Computed values

- BaFeIrO6 in P312: r²SCAN+U field gradient Vzz (Ir) -26.6 ×10²¹ V/m², field gradient's asymmetry (Ir) 0.26, quadrupole coupling size (Ir) 525 MHz, highest NQR line (Ir) 266 MHz
- SrLaAuS3 in P2_1/m: r²SCAN+rVV10 field gradient Vzz (Au) 27.9 ×10²¹ V/m², field gradient's asymmetry (Au) 0.17, quadrupole coupling size (Au) 369 MHz, highest NQR line (Au) 185 MHz
- HgZr(AsO4)2 in C2/m: r2SCAN meta-GGA field gradient Vzz (Hg) -57.0 ×10²¹ V/m², field gradient's asymmetry (Hg) 0.08, quadrupole coupling size (Hg) 534 MHz, highest NQR line (Hg) 267 MHz
- Eu3Pt7B2 in R-3m: r2SCAN meta-GGA field gradient Vzz (B) -0.13 ×10²¹ V/m², quadrupole coupling size (B) 0.126 MHz, highest NQR line (B) 0.063 MHz
- LaPd4Pt2 in I4/mmm: r2SCAN meta-GGA field gradient Vzz (Pt) -2.69 ×10²¹ V/m², field gradient's asymmetry (Pt) 0.00
- Au2PdGa in P4/mmm: r2SCAN meta-GGA field gradient Vzz (Au) -15.3 ×10²¹ V/m², field gradient's asymmetry (Au) 0.05, quadrupole coupling size (Au) 202 MHz, highest NQR line (Au) 101 MHz
- CaLa2PtAl3Ge2 in Amm2: r2SCAN meta-GGA field gradient Vzz (Pt) -3.09 ×10²¹ V/m², field gradient's asymmetry (Pt) 0.94
- SrNiPtAl5 in Imm2: r2SCAN meta-GGA field gradient Vzz (Pt) 2.50 ×10²¹ V/m², field gradient's asymmetry (Pt) 0.01